First-principles data

[rev-vdW-DF2] hexagonal GaTe in P63/mmc, at 4 GPa: density of states within about 0.2 eV of the Fermi energy = 0.037 states/eV per atom